crystal & symmetry & system & theory & theoretical energy band gap [eV] & lab value \\
\hline
tetragonal Ti$_2$Ag & I4/mmm, No. 139 & (100) slab, 5.8 Å film & HSEsol & 0.00 & - \\
monoclinic Cs$_2$CaCd$_2$S$_4$ & C2/m, No. 12 & (010) slab, 4.2 Å film & HSE06 & 2.75 & - \\
orthorhombic MnV$_2$B$_4$ & Imm2, No. 44 & - & PBEsol+DMFT & 0.00 & - \\
monoclinic Ti$_2$V$_2$Si$_3$ & C2/m, No. 12 & - & PBEsol & 0.00 & - \\
Nb5Ru6Pd & Immm & (010) surface, 10.1 Å film & HSE06 & 0.00 & - \\
tetragonal MgTiIrPt & I$\bar{4}$m2, No. 119 & (100) slab, 10.3 Å film & r2SCAN+SOC & 0.00 & - \\
CdHgZn8Se6Te4 & C2 & - & r2SCANh & 1.51 & - \\
tetragonal HfTi$_2$Al$_4$ & I4/mmm, No. 139 & (101) slab, 12.4 Å film & HSE06 & 0.00 & - \\
RhPt$_4$ & - & (110) film, about 9 Å thick ({210} on the underlying cubic axes) & HSE06 & 0.00 & - \\
orthorhombic IrCoRhAl$_4$ & Amm2, No. 38 & - & HSE06 & 0.00 & - \\
tetragonal Ti$_5$AlPb$_2$ & I4/mcm, No. 140 & (100) slab, 10.6 Å film & HSE06 & 0.00 & - \\
monoclinic Cu$_2$CoRhAl$_7$ & C2, No. 5 & - & r2SCAN & 0.00 & - \\
rhombohedral Cu$_5$Sn & R32, No. 155 & - & HISS & 0.00 & Cu5Sn (phase not stated): band gap = 0 eV (metallic, no gap) \\
rhombohedral antimony monophosphide (SbP) & R3m, No. 160 & sheet, 5 layers & HSE06+D3(BJ) & 0.00 & - \\
cubic TaMn$_2$Si & Fm$\bar{3}$m, No. 225 & (110) slab, 4.1 Å film & HSE06 & 0.00 & - \\
tetragonal NaAgC$_2$ & P4/mmm, No. 123 & - & HSEsol & 1.83 & - \\